First-principles data

HSE06 predicts that AgAuHf (I4mm, #107) has a volume of 18.4 Å³ per atom. SevenNet-l3i5 (machine-learned potential) gives Cu3ZnTe4 (P-43m) a volume of 24.3 Å³ per atom.